HSE06 predicts that AuIrZr2 [Pmc21] has a density of states within about 0.2 eV of the Fermi level of 0.430 states/eV per atom.
PBEsol gives AgAlPbO4 [I-4] a formation energy of -1.32 eV/atom.
PBEsol predicts that Al2AgCuTe4 [Aem2] has an energy relative to the I-4 order of 35.46 meV/atom.
PBEsol gives SnZrPb2O6 [Pmm2] a lowest optical phonon at the zone centre (negative if imaginary) of -80.14 cm⁻¹, a mean electronic relative permittivity of 6.013 and a long-wavelength refractive index (mean over directions) of 2.452.
rMS-RPBEl gives Zn2CuRu [Pm-3m] a calculated band gap of 0.00 eV.
PET-OMat-S (machine-learned potential) predicts that Co2RuPd [P21/m] has a bulk modulus of 189 GPa.
HSE06 gives Al8Ta [I4/mmm] (at the lattice parameters of CrAl8) a density of states within about 0.2 eV of the Fermi level of 0.491 states/eV per atom.
HSE06 predicts that CaHgAl4Ge2 [R-3m] has a density of states within about 0.2 eV of the Fermi level of 0.126 states/eV per atom.